First-principles data

Formula & Method & Remark & Result \\
\hline
I-42d CdSnAs2(101) on I-42d AgGaTe2(101), fit 2 & r2SCAN+rVV10 & this method missed its lab check & valence band lineup (film measured from the substrate) 0.11 eV; conduction band lineup (film measured from the substrate) -0.50 eV \\
monoclinic Ni₃Sn₄(100)/tetragonal Cu₂ZnGeS₄(001) Schottky contact & r2SCAN+rVV10 with HSE06 band edges & this method failed a lab check: a barrier's change between two metals on one substrate & φ$_{Bn}$ 0.60 eV; φ$_{Bp}$ 1.06 eV \\
Na(110) on NbN(110) (rock salt structure) & r2SCAN+rVV10 & - & interfacial separation 1.83 Å \\
a-Al$_{2}$O$_{3}$–Fe$_{3}$Hf interface & r2SCAN meta-GGA & a learned potential made the glass & vacuum work function of the electrode cleaved from the insulator 3.622 eV; unrelaxed work of adhesion 3.062 J/m² \\
Fm-3m NdSe(100) on Cmcm SnSe(010) & r2SCAN+rVV10 with HSE06 band edges & this method failed a lab check: a barrier's change between two metals on one substrate; 4f levels left out & φ$_{Bn}$ -0.35 eV; φ$_{Bp}$ 0.84 eV \\
hexagonal Ho(0001) on top of hexagonal TaB$_{2}$(0001) & r2SCAN+rVV10 & - & work of separation 4.63 J/m²; minimum interfacial distance 2.57 Å; work function difference (film minus the substrate) -2.91 eV \\
monoclinic HfSe$_{3}$(001) on top of tetragonal BaTiO$_{3}$(100) & r2SCAN+rVV10 & - & work of separation 0.48 J/m²; minimum interfacial distance 3.36 Å \\
film of hcp Tl(10$\bar{1}$0) on hexagonal InN(10$\bar{1}$0) & r2SCAN+rVV10 with HSE06 band edges & this method failed a lab check: a barrier's change between two metals on one substrate & φ$_{Bn}$ -0.50 eV; φ$_{Bp}$ 1.18 eV \\
monolayer PtSSe stacked on monolayer HfSe$_{2}$ & HSE06 with r2SCAN's spin-orbit shift & - & calculated E$_{g}$(bottom layer) 1.132 eV; calculated E$_{g}$(top layer) 2.111 eV \\
Er$_{5}$Si$_{3}$ on top of Si(111), with Ga segregation & r2SCAN with HSE06 band edges & this method failed its lab check; 4f levels left out & φ$_{Bn}$ 0.22 eV; φ$_{Bp}$ 0.90 eV \\
tetragonal AgGaSe$_{2}$(110) on top of chalcopyrite MgGeP$_{2}$(110) & r2SCAN+rVV10 & - & work of separation 1.40 J/m²; minimum distance across the interface 2.31 Å; interface dipole potential step 0.23 eV \\
HfN on SiGe(110) & r2SCAN meta-GGA & - & interfacial energy γ 1.37 J/m² \\
Ti$_{2}$N on top of 6H-SiC(0001) & r2SCAN meta-GGA & - & interfacial energy γ 1.61 J/m² \\
film of cubic CoSi$_{2}$(111) on tetragonal LuPO$_{4}$(110) & r2SCAN+rVV10 with HSE06 band edges & this method failed a lab check: a barrier's change between two metals on one substrate & φ$_{Bn}$ 3.56 eV; φ$_{Bp}$ 4.73 eV \\
tetragonal LiOH(001)/cubic C(100) junction & r2SCAN+rVV10 with HSE06 band edges & - & valence band lineup (film measured from the substrate) -0.31 eV; conduction band lineup (film measured from the substrate) 0.57 eV \\
hexagonal Zr(0001) on top of rhombohedral Ga$_{3}$PO$_{7}$(11$\bar{2}$0) & r2SCAN+rVV10 & - & minimum interfacial distance 2.00 Å \\